{"formula": "Bi-substituted GaAs (F-43m, 3.12% Bi occupancy on the As site, 6.9×10²⁰ cm⁻³)", "case": "periodic neutral impurities, r2SCAN lattice of the undoped host, spin-orbit coupling neglected", "xc": "DFT-r2SCAN", "remark": "not checked against measurements", "number of free carriers per dopant in the host's bands": 0.00}
{"formula": "3C-SiC (F-43m) with Sn on 1.56% of the C sites (7.6×10²⁰ cm⁻³)", "case": "periodic array of neutral dopants, at the undoped r2SCAN lattice, no spin-orbit coupling", "xc": "LAK on r²SCAN geometries", "remark": "not checked against measurements", "number of free carriers per dopant in the host's bands": 0.00}
{"formula": "In-substituted β-Ga2O3 (C2/m, In on Ga sites, In/(In+Ga) = 4.17 at.%, 1.6×10²¹ cm⁻³)", "case": "neutral impurity under periodic boundary conditions, site surrounded by 6 O, site-symmetry group m (C_s), cell held at the undoped r2SCAN lattice, without spin-orbit coupling", "xc": "TASK on r²SCAN geometries", "remark": "not checked against measurements", "number of free carriers per dopant in the host's bands": 0.00}
{"formula": "4H polytype of SiC (P6₃mc) with bismuth substituted for 2.08% of its silicon atoms (1.0×10²¹ dopants per cm³)", "case": "ordered array of neutral impurities on quasi-cubic (k) sites, 4 nearest-neighbor C, pure host's r2SCAN lattice, local symmetry 3m, spin-orbit coupling neglected", "xc": "HSE06 on r²SCAN geometries", "remark": "not checked against measurements; another form is close in energy, and other methods may prefer it; one dopant per cell can't show mixed charge states", "number of free carriers per dopant in the host's bands": 0.00}
{"formula": "4H-SiC (P63mc) with Sn on 1.56% of the Si sites (7.6×10²⁰ cm⁻³)", "case": "periodic array of neutral dopants, site beside 4 C (hexagonal), at the undoped r2SCAN lattice, site symmetry 3m, no spin-orbit coupling", "xc": "TASK on r²SCAN geometries", "remark": "not checked against measurements; another form is close in energy, and other methods may prefer it", "number of free carriers per dopant in the host's bands": 0.00}
{"formula": "Sn-substituted SiGe (F-43m, 1.56% Sn occupancy on the Si site, 3.7×10²⁰ cm⁻³)", "case": "non-SOC calculation, ordered alloy host at its undoped r2SCAN lattice constants, periodic neutral impurity array", "xc": "DFT-r2SCAN", "remark": "not checked against measurements", "number of free carriers per dopant in the host's bands": 0.00}
{"formula": "bulk Si (Fd-3m) containing Ge_Si defects at a site fraction of 1.85% (9.2×10²⁰ cm⁻³)", "case": "periodic neutral impurities, r2SCAN lattice of the undoped host, spin-orbit coupling neglected", "xc": "HSE06 on r²SCAN geometries", "remark": "not checked against measurements", "number of free carriers per dopant in the host's bands": 0.00, "calculated band gap of the undoped host [eV]": 1.149, "calculated gap between the doped cell's filled and empty bands (at the sampled k-points) [eV]": 1.141}
{"formula": "SnO2 (tetragonal, P42/mnm) with 3.12% Hf occupancy of the Sn site (8.6×10²⁰ cm⁻³)", "case": "periodic neutral impurities, r2SCAN lattice of the undoped host, spin-orbit coupling neglected", "xc": "TASK on r²SCAN geometries", "remark": "not checked against measurements", "number of free carriers per dopant in the host's bands": 0.00}
{"formula": "ZnO (space group P63mc) doped with 1.2×10²¹ cm⁻³ Sr (2.78% of the Zn sublattice)", "case": "periodic neutral impurities, r2SCAN lattice of the undoped host, spin-orbit coupling neglected", "xc": "TASK on r²SCAN geometries", "remark": "not checked against measurements", "number of free carriers per dopant in the host's bands": 0.00}
{"formula": "S-doped InGaZnO4 (R3m, 6.25% of O sites substituted, 3.1×10²¹ cm⁻³)", "case": "crystal with Ga and Zn in separate layers, periodic array of neutral dopants, site beside 1 Ga and 3 Zn, at the undoped r2SCAN lattice, site symmetry 3m, no spin-orbit coupling", "xc": "HSE06 on r²SCAN geometries", "remark": "not checked against measurements; another form is close in energy, and other methods may prefer it", "number of free carriers per dopant in the host's bands": 0.00, "calculated gap between the doped cell's filled and empty bands (at the sampled k-points) [eV]": 2.535}
{"formula": "4H polytype of SiC (P6₃mc) with indium substituted for 2.78% of its carbon atoms (1.3×10²¹ dopants per cm³)", "case": "dopants: neutral and periodic, site: hexagonal, neighbors: 4 Si, lattice: undoped r2SCAN, site symmetry: 3m, SOC: off", "xc": "LAK on r²SCAN geometries", "remark": "not checked against measurements; another form is close in energy, and other methods may prefer it; one dopant per cell can't show mixed charge states", "number of free carriers per dopant in the host's bands": 0.00}
{"formula": "N-doped 3C-SiC (F-43m, 4.5×10²⁰ cm⁻³, 0.926% of Si sites substituted)", "case": "periodic dopant array, charge state q = 0, cell fixed to the undoped r2SCAN lattice, local symmetry 3m, no SOC", "xc": "DFT-r2SCAN", "remark": "not checked against measurements; one dopant per cell can't show mixed charge states", "number of free carriers per dopant in the host's bands": 0.00}
{"formula": "InP (F-43m) with C on 3.12% of the In sites (6.1×10²⁰ cm⁻³)", "case": "periodic array of neutral dopants, at the undoped r2SCAN+rVV10 lattice, site symmetry 3m, no spin-orbit coupling", "xc": "LAK on r²SCAN geometries", "remark": "not checked against measurements; another form is close in energy, and other methods may prefer it; one dopant per cell can't show mixed charge states", "number of free carriers per dopant in the host's bands": 0.00}
{"formula": "4H-SiC (P63mc) with Sb on 6.25% of the C sites (3.0×10²¹ cm⁻³)", "case": "periodic array of neutral dopants, site beside 4 Si (hexagonal), at the undoped r2SCAN lattice, site symmetry 3m, no spin-orbit coupling", "xc": "HSE06 on r²SCAN geometries", "remark": "not checked against measurements; another form is close in energy, and other methods may prefer it; one dopant per cell can't show mixed charge states", "number of free carriers per dopant in the host's bands": 0.00}
{"formula": "In2O3 (Ia-3) with Tl on 3.12% of the In sites (9.5×10²⁰ cm⁻³)", "case": "periodic array of neutral dopants, site beside 6 O, at the undoped r2SCAN lattice, site symmetry 2, no spin-orbit coupling", "xc": "TASK on r²SCAN geometries", "remark": "not checked against measurements; another form is close in energy, and other methods may prefer it", "number of free carriers per dopant in the host's bands": 0.00}
{"formula": "Se-substituted β-Ga2O3 (C2/m, Se on O sites, Se/(Se+O) = 2.78 at.%, 1.6×10²¹ cm⁻³)", "case": "periodic array of neutral dopants, site beside 3 Ga (1 of them tetrahedral), at the undoped r2SCAN lattice, no spin-orbit coupling", "xc": "LAK on r²SCAN geometries", "remark": "not checked against measurements", "number of free carriers per dopant in the host's bands": 0.00}
{"formula": "Be-doped InGaZnO4 (R3m, 25% of Zn sites substituted, 3.1×10²¹ cm⁻³)", "case": "non-SOC calculation, crystal with distinct Ga and Zn layers, ordered array of charge-neutral dopants, undoped lattice constants from r2SCAN", "xc": "TASK on r²SCAN geometries", "remark": "not checked against measurements", "number of free carriers per dopant in the host's bands": 0.00}
{"formula": "Lu-doped InGaZnO4 (R3m, 25% of Ga sites substituted, 3.1×10²¹ cm⁻³)", "case": "non-SOC calculation, crystal with distinct Ga and Zn layers, ordered array of charge-neutral dopants, undoped lattice constants from r2SCAN", "xc": "HSE06 on r²SCAN geometries", "remark": "not checked against measurements", "number of free carriers per dopant in the host's bands": 0.00, "calculated band gap of the undoped host [eV]": 2.996, "calculated gap between the doped cell's filled and empty bands (at the sampled k-points) [eV]": 3.160}
{"formula": "zinc-blende SiC (3C, F-43m) with 3.12% Sn substitution on the Si sublattice (1.5×10²¹ dopants/cm³)", "case": "periodic neutral impurities, r2SCAN lattice of the undoped host, spin-orbit coupling neglected", "xc": "DFT-r2SCAN", "remark": "not checked against measurements", "number of free carriers per dopant in the host's bands": 0.00}
{"formula": "N-substituted GaAs (F-43m, 3.12% N occupancy on the As site, 6.9×10²⁰ cm⁻³)", "case": "periodic neutral impurities, r2SCAN lattice of the undoped host, spin-orbit coupling neglected", "xc": "HSE06 on r²SCAN geometries", "remark": "not checked against measurements", "number of free carriers per dopant in the host's bands": 0.00, "calculated band gap of the undoped host [eV]": 1.304, "calculated gap between the doped cell's filled and empty bands (at the sampled k-points) [eV]": 0.769}
{"formula": "GaN (P63mc) with Si on 6.25% of the N sites (2.7×10²¹ cm⁻³)", "case": "periodic array of neutral dopants, at the undoped r2SCAN lattice, no spin-orbit coupling", "xc": "HSE06 on r²SCAN geometries", "remark": "not checked against measurements; one dopant per cell can't show mixed charge states", "number of free carriers per dopant in the host's bands": 0.00}
{"formula": "ZnO (space group P63mc) doped with 1.2×10²¹ cm⁻³ Cd (2.78% of the Zn sublattice)", "case": "periodic neutral impurities, r2SCAN lattice of the undoped host, spin-orbit coupling neglected", "xc": "DFT-r2SCAN", "remark": "not checked against measurements", "number of free carriers per dopant in the host's bands": 0.00}
{"formula": "zinc-blende SiC (3C, F-43m) with 3.7% Ge substitution on the C sublattice (1.8×10²¹ dopants/cm³)", "case": "periodic neutral impurities, r2SCAN lattice of the undoped host, spin-orbit coupling neglected", "xc": "DFT-r2SCAN", "remark": "not checked against measurements", "number of free carriers per dopant in the host's bands": 0.00}
{"formula": "heavily Al-doped In2O3 (Ia-3) with 1.56% substitution on the In sublattice (4.8×10²⁰ cm⁻³)", "case": "periodic neutral impurity centers of point group -3, first coordination shell of 6 O, pristine r2SCAN lattice vectors, non-SOC calculation", "xc": "LAK on r²SCAN geometries", "remark": "not checked against measurements; another form is close in energy, and other methods may prefer it", "number of free carriers per dopant in the host's bands": 0.00}